Simulation summary

[the study of a defect (r2SCAN, against HSE06's band edges)] orthorhombic MgB₇ (space group Imma, no. 74), Mn interstitial: defect's formation energy in mid-gap, under the growth that favours it = 2.64 eV, interstitial's formation energy in mid-gap, from its element = 1.81 eV
[r2SCAN+rVV10] orthorhombic ScAgSe₂ (space group P2₁2₁2₁, no. 19): volume = 21.9 Å³ per atom
[r2SCAN+U] tetragonal TiMg₃₀CaO₃₂ (space group P4/mmm, no. 123): volume = 9.5 Å³ per atom
[r²SCAN] rhombohedral Mn₂Se₃ (space group R3̄, no. 148): volume = 21.4 Å³ per atom
[r²SCAN] hexagonal AlNi₁₂V₃ (space group P6̄m2, no. 187): largest atomic moment = 0.59 μB, magnetisation = 0.10 T, size of the spin polarisation at Fermi level = 27 %, lead of parallel spins over the best other order = 22 meV per magnetic atom
[r²SCAN] α-WB (112) surface: surface energy = 2.43 J/m²
[r2SCAN+U] tetragonal Mo₂O₅ (space group P4/n, no. 85): volume = 13.7 Å³ per atom
[r2SCAN+rVV10] orthorhombic InLa₂Te (010) surface (space group Cmcm, no. 63): surface energy = 0.57 J/m²
[r²SCAN] orthorhombic Pd₅Fe₃ (space group Cmmm, no. 65): elongation of the equilibrium shape = 1.015, flatness of the equilibrium shape = 1, mean surface energy of the equilibrium shape = 1.73 J/m², formation energy of a 5 nm particle = 0.059 eV per atom, sphericity of the equilibrium shape = 0.94
[r²SCAN] orthorhombic CoSmSi₂ (space group Cmcm, no. 63) (remark: 4f levels left out): calculated band gap = 0.00 eV
[r2SCAN+rVV10] cubic Cs₃OI (space group Pm3̄m, no. 221): calculated band gap = 0.87 eV
[r2SCAN+rVV10] rhombohedral Bi₂Ca₃Te₆ (space group R3̄m, no. 166): bulk modulus = 34 GPa
[r2SCAN+rVV10] AgZn2GaSe4 (space group I-42m), (102) surface: surface energy = 0.52 J/m²
[r²SCAN] CrB-type YSi, Be interstitial: binding energy of one added Be atom = -2.40 eV, volume that one added Be atom takes up = 10.3 Å³, change of the cell's net moment with one Be atom added = 0.73 μB
[the study of adsorption in HSE06 (starting from r2SCAN's structures)] rhombohedral Nb₃HfC₄ (011̄8) surface (space group R3̄m, no. 166): adsorption energy of H by HSE06 = -0.077 eV
[r2SCAN+rVV10] monoclinic In₂Te₂Se (space group Cc, no. 9): shear modulus = 13 GPa, Young's modulus = 32 GPa
[r2SCAN+rVV10] Ba3SrMg2Si4O14 (space group Cm): calculated band gap = 5.17 eV
[r2SCAN+U] triclinic Ba₃AgCr₄P₈O₃₂ (space group P1, no. 1): density = 3.93 g/cm³, energy above competing phases = 40 meV/atom, states at Fermi level = 0.13 per eV per atom
[r²SCAN] monoclinic MgCaF₄ (space group P2₁/c, no. 14): shear modulus = 21 GPa, Young's modulus = 58 GPa
[r²SCAN] orthorhombic Al₅Cu₃Sr (space group Cmcm, no. 63): shear modulus = 48 GPa, Young's modulus = 120 GPa
[the study of doping limits (r2SCAN, against HSE06's band edges)] HfAl8C7 (space group R-3m): n-type doping limit below the conduction-band bottom = -1.27 eV, p-type doping limit above the valence-band top = 0.15 eV
[r²SCAN] tetragonal Pd₇ScSi₂ (space group I4/mmm, no. 139), H interstitial: binding energy of one added H atom = -0.14 eV, volume that one added H atom takes up = 1.8 Å³, change of the cell's net moment with one H atom added = 0.00 μB
[r²SCAN] monoclinic PtZnNd₂O₆ (space group P2₁/c, no. 14): density = 8.69 g/cm³, energy above competing phases = -22 meV/atom
[r²SCAN] monoclinic Ni₂Y₅ (space group C2/c, no. 15): volume = 25.7 Å³ per atom
[PBEsol] cubic RhOsSc₂ (211) surface (space group Fm3̄m, no. 225): surface energy = 2.36 J/m²
[r²SCAN] tetragonal WNb₄Si₃ (100) surface (space group I4/mcm, no. 140): surface energy = 2.67 J/m²
[r2SCAN+U+rVV10] ZnNi9O10 (space group P-1): volume = 9.1 Å³ per atom
[r²SCAN] trigonal Al₃₅GaAs₃₆ (space group P3̄m1, no. 164): shear modulus = 42 GPa, Young's modulus = 110 GPa
[RPBE] Ba3Al2Si2 (space group Immm), (001) surface: adsorption energy of N by RPBE = -0.31 eV
[HSEsol] tetragonal SnAl₇Ag₈Te₁₆ (space group I4̄, no. 82): calculated band gap = 0.00 eV
[r²SCAN] tetragonal In₃Hf₂Mg₃ (space group P4/mmm, no. 123): volume = 22.0 Å³ per atom
[r2SCAN+rVV10] monoclinic CrCuP₂S₆ (space group C2/c, no. 15): density = 3.22 g/cm³, energy above competing phases = 14 meV/atom, cohesive energy = 3.83 eV/atom